First-principles data

Within r2SCAN with HSE06 band edges, a vacant S site in Na$_{6}$MgS$_{4}$ [P6$_{3}$mc] (Wyckoff position 2b at (1/3, 2/3, 0.06)) (remark: further charges may be stable) is found to have a transition level above valence band (+2/+1) of 1.89 eV, a transition level below conduction band (+2/+1) of 1.67 eV, a transition level above valence band (+1/0) of 2.62 eV and a transition level below conduction band (+1/0) of 0.94 eV.

Within r2SCAN+rVV10 with HSE06 band edges, a N-on-Se substitution in Ge$_{3}$SeS$_{2}$ [P2$_{1}$/m] is found to have a transition level above valence band (0/-1) of 0.02 eV and a transition level below conduction band (0/-1) of 0.88 eV.

Within DFT-r2SCAN, the C–vacancy complex ($\mathrm{C_{O}}$–$\mathrm{Va_{O}}$) in α-quartz silica (remark: C_O–v_O(+2) has rearranged away from the named sites; the host may rearrange around C_O–v_O(+2); a lower state of C_O–v_O(+2) may be missing; C_O–v_O(+2) may not be converged; C_O–v_O(+1) has rearranged away from the named sites) is found to have a transition level above valence band (+2/+1) of 0.24 eV.

Within r2SCAN with HSE06 band edges, a vacant As site in CdGa$_{4}$As$_{4}$Se [R3m] (Wyckoff position 3a (0, 0, 0.05)) (remark: further charges may be stable) is found to have a transition level above valence band (+3/+1) of 0.07 eV, a transition level below conduction band (+3/+1) of 1.04 eV, a transition level above valence band (+1/0) of 0.59 eV, a transition level below conduction band (+1/0) of 0.52 eV, a transition level above valence band (0/-1) of 0.75 eV and a transition level below conduction band (0/-1) of 0.36 eV.

A W-on-Ta substitution in Ba$_{5}$Ta$_{4}$O$_{15}$ [P$\bar{3}$m1] (Wyck. 2c, x/a = 0, y/b = 0, z/c = 0.31) was studied in r2SCAN with HSE06 band edges (remark: further charges may be stable), where its transition level above valence band (+1/0) equals 3.67 eV and its transition level below conduction band (+1/0) equals 0.86 eV.

A vacant K site in KTP-type potassium germanyl phosphate (Wyckoff position 4a (0.11, 0.19, 0)) was studied in r2SCAN with HSE06 band edges (remark: further charges may be stable), where its transition level above valence band (0/-1) equals 1.80 eV and its transition level below conduction band (0/-1) equals 3.84 eV.

A vacant P site in ZnSnP$_{14}$ [Pnma] (crystallographic site 8d, x/a = 0.14, y/b = 0.05, z/c = 0.12) was studied in DD-RSH-CAM (remark: further charges may be stable), where its transition level above valence band (+1/-1) equals 1.07 eV and its transition level below conduction band (+1/-1) equals 0.81 eV.

A Ho-on-Cu substitution in CuMg$_{2}$GaSe$_{4}$ [I$\bar{4}$2m] was studied in DFT-HSE06 (remark: 4f levels left out), where its transition level above valence band (+2/0) equals 1.77 eV and its transition level below conduction band (+2/0) equals 0.44 eV.

An I-on-Te substitution in BiSiTe$_{3}$ [R$\bar{3}$] was studied in r2SCAN+rVV10 with HSE06 band edges, where its transition level above valence band (+1/0) equals 1.10 eV, its transition level below conduction band (+1/0) equals 0.14 eV, its transition level above valence band (0/-1) equals 1.16 eV and its transition level below conduction band (0/-1) equals 0.07 eV.

The C–C complex ($\mathrm{C_{O}}$–$\mathrm{C_{O}}$) in cubic indium oxide was studied in DFT-HSE06 (remark: C_O–C_O(+6) may not be converged; a level of C_O–C_O may be missing), where its transition level above valence band (+6/+4) equals 0.49 eV and its transition level below conduction band (+6/+4) equals 2.12 eV.

Within DD-RSH-CAM, a N-on-O substitution in Rb$_{5}$LiO$_{2}$Te [P4/mmm] is found to have a transition level above valence band (+1/0) of 2.27 eV and a transition level below conduction band (+1/0) of 1.33 eV.

F on S's site in NbS4 [C2/c] (site 8f at 0.23 0.31 0.76) was studied in DFT-HSE06 (remark: further charges may be stable), where its transition level above valence band (0/-1) equals 0.46 eV and its transition level below conduction band (0/-1) equals 1.15 eV.

A vanadium-on-Mg substitution in double perovskite calcium magnesium tungstate was studied in DFT-HSE06, where its transition level above valence band (+3/+2) equals 1.91 eV, its transition level below conduction band (+3/+2) equals 2.94 eV, its transition level above valence band (+2/+1) equals 2.73 eV, its transition level below conduction band (+2/+1) equals 2.12 eV, its transition level above valence band (+1/0) equals 3.90 eV and its transition level below conduction band (+1/0) equals 0.95 eV.

Within r2SCAN with HSE06 band edges, a Si-on-Al substitution in Ruddlesden-Popper SrLa$_{2}$Al$_{2}$O$_{7}$ [I4/mmm] (remark: further charges may be stable) is found to have a transition level above valence band (+1/0) of 4.35 eV and a transition level below conduction band (+1/0) of 0.02 eV.

A H interstitial defect in silver thiophosphate (Ag$_{3}$PS$_{4}$) [Pmn2$_{1}$] was studied in r2SCAN with HSE06 band edges, where its transition level above valence band (+1/-1) equals 1.40 eV and its transition level below conduction band (+1/-1) equals 0.85 eV.

Within DFT-HSE06, a S-on-Te antisite in Sn$_{2}$TeS$_{3}$ [C2/m] (remark: further charges may be stable) is found to have a transition level above valence band (+2/0) of 0.07 eV and a transition level below conduction band (+2/0) of 0.98 eV.

Li on Ca's site in Ca2Zr3O8 [C2/m] was studied in DFT-HSE06 (remark: further charges may be stable), where its transition level above valence band (+1/0) equals 0.30 eV, its transition level below conduction band (+1/0) equals 5.09 eV, its transition level above valence band (0/-1) equals 0.88 eV and its transition level below conduction band (0/-1) equals 4.51 eV.

A H interstitial defect in Mg$_{6}$Se$_{5}$S [C2/m] was studied in DD-RSH-CAM, where its transition level above valence band (+1/-1) equals 2.54 eV and its transition level below conduction band (+1/-1) equals 0.70 eV.

An As interstitial in Ga$_{4}$Sb$_{3}$As [P$\bar{4}$3m] was studied in DFT-HSE06 (remark: further charges may be stable), where its transition level above valence band (+1/-1) equals 0.37 eV and its transition level below conduction band (+1/-1) equals 0.10 eV.

Within DD-RSH-CAM, a vacant O site in Au(SeO$_{3}$)Cl [P$\bar{1}$] (2i position, fractional coordinates 0.34, 0.65, 0.05) (remark: further charges may be stable) is found to have a transition level above valence band (+2/0) of 1.15 eV and a transition level below conduction band (+2/0) of 2.79 eV.

The P–Ti complex ($\mathrm{P_{Si}}$–$\mathrm{Ti_{Hf}}$) in hafnon (hafnium silicate) was studied in DFT-HSE06, where its transition level above valence band (+1/0) equals 3.36 eV, its transition level below conduction band (+1/0) equals 3.88 eV, its transition level above valence band (0/-1) equals 5.90 eV, its transition level below conduction band (0/-1) equals 1.34 eV, its transition level above valence band (-1/-2) equals 5.96 eV and its transition level below conduction band (-1/-2) equals 1.28 eV.

Within DFT-r2SCAN, the F–O complex ($\mathrm{F_{O}}$–$\mathrm{O_{i}}$) in α-alumina [R$\bar{3}$c] (remark: the host may rearrange around F_O–O_i(+1); F_O–O_i(-1) has rearranged away from the named sites) is found to have a transition level above valence band (+1/-1) of 1.77 eV.

Within DD-RSH-CAM, a Sc interstitial in BaSc$_{2}$Te$_{4}$ [Pnma] (remark: further charges may be stable) is found to have a transition level above valence band (+3/+2) of 0.45 eV, a transition level below conduction band (+3/+2) of 0.70 eV, a transition level above valence band (+2/+1) of 1.11 eV and a transition level below conduction band (+2/+1) of 0.05 eV.

Within DFT-HSE06, an Al-on-Mg substitution in SrMg$_{2}$N$_{2}$ [P$\bar{3}$m1] is found to have a transition level above valence band (+1/0) of 2.90 eV and a transition level below conduction band (+1/0) of 0.01 eV.